crystal, symmetry, theory, result
EuAsO4, I41/amd, DFT-r2SCAN, magnetic moment at the Eu site 5.93 μB
hexagonal Y2Al, P6_3/mmc, DFT-r2SCAN, magnetic moment at the Al site -0.04 μB